Computed values

| Compound | Space group | System | Method | Remark | Substitution energy [eV] |
|---|---|---|---|---|---|
| tetragonal TaAs | I41md, No. 109 | point defect Be_As, 1/18 substitution | hybrid DFT (HSE06) | - | 3.15 |
| Ga3AlBAs5 | Imm2 | Pb substituting for Al, 1 in 5 | DFT-LDA | doubtful: it includes the strain energy of another functional's geometry | 2.12 |
| trigonal IrGe4 | P3121, No. 152 | point defect Sn_Ge (site 2 of 3), 1/24 substitution | MS0 | doubtful: it includes the strain energy of another functional's geometry | 0.19 |
| TaCuGa2 | P4/mmm | Mo substituting for Ta, 1 in 8 | PET-MAD-S 1.6 (machine-learned potential) | - | 0.31 |
| tetragonal Cd6S5Se | P-4m2, No. 115 | point defect Zn_Cd (site 1 of 3), 1/12 substitution | DFT (r2SCAN) | - | -0.26 |
| monoclinic CuBSe2 | C2/m, No. 12 | point defect Bi_Se (4-fold site), 1/16 substitution | PET-OMAD-S (machine-learned potential) | - | 1.30 |
| rhombohedral Ga6AsSb5 | R3, No. 146 | point defect Pb_Ga (site 4 of 4), 1/12 substitution | r2SCAN+rVV10 | - | 1.40 |
| tetragonal Zr3HfN4 | P4/mmm, No. 123 | point defect F_N (next to 6 Zr), 1/16 substitution | SevenNet-0 (machine-learned potential) | - | 0.36 |
| AgZn2Ga | P4/mmm | Al substituting for Zn, 1 in 16 | BEEF-vdW | doubtful: it includes the strain energy of another functional's geometry | 0.17 |
| cubic FeTa | Pm-3m, No. 221 | point defect Nb_Ta, 1/16 substitution | DFT (PBEsol) | - | 0.22 |
| tetragonal Al2CuIr2MnZr2 | P-4m2, No. 115 | point defect Pt_Ir (site 1 of 2), 1/8 substitution | DFT (PBEsol) | - | -0.12 |
| hexagonal InHf4MgC2 | P-6m2, No. 187 | point defect Sn_In, 1/4 substitution | MACE-MPA-0 (machine-learned potential) | - | -0.19 |
| wolframite-type TaGaO4 | - | point defect Br_O (next to 2 Ga and 1 Ta), 1/16 substitution | DFT (r2SCAN) | doubtful: a missing or small moment may come from starting with too little spin, or none | 6.63 |
| orthorhombic CuPd2Hf | Pmmn, No. 59 | point defect Ti_Hf, 1/8 substitution | DFT (PBEsol) | - | 0.49 |
| Ag2SnSbTe4 | P2/m | Bi substituting for Sb, 1 in 4 | SevenNet-0 (machine-learned potential) | - | -0.34 |
| monoclinic HgCu2SiS2Se2 | C2, No. 5 | vanadium atom occupying a Si lattice site, 1/4 substitution | hybrid DFT (HSE06) | - | -0.39 |